First-principles data

AuAg2TeSe3Br (Cm) | LDA (remark: doubtful: it includes the strain energy of another functional's geometry) | enthalpy of mixing ΔH_mix from the R3m end members Ag3TeSe3Br and Au3TeSe3Br -16.30 meV/atom
Au2AgTeSe3Br (Cm) | HISS (remark: doubtful: it includes the strain energy of another functional's geometry) | enthalpy of mixing ΔH_mix from the R3m end members Ag3TeSe3Br and Au3TeSe3Br -2.888 meV/atom